Computed values

| formula | symmetry | method | remark | result |
|---|---|---|---|---|
| HfPd6Cu2 | C2/m | r2SCAN | - | permittivity at 633 nm (ε1) -6.1; permittivity at 633 nm (ε2) 24 |
| YBe₁₃ | Fm-3c | r2SCAN | metallic, and in good metals electrons carry most of the heat | bulk over shear modulus 0.86; longitudinal sound speed 10.6 km/s; transverse sound speed 7.15 km/s; mean sound speed 7.80 km/s; Debye temperature 1098 K; minimum lattice thermal conductivity 3.1 W/(m K) |
| La8Zn2Ga | C2/m | r2SCAN | - | mean Bader basin volume (La) 30.3 Å³; mean Bader basin volume (Zn) 31.0 Å³; mean Bader basin volume (Ga) 34.9 Å³ |
| Y₂AgGa | Fm-3m | r2SCAN | - | electrons per atom (filled shells, Ga 4p) 2.7; band centre from the Fermi level (filled shells, Ga 4p) -1.81 eV |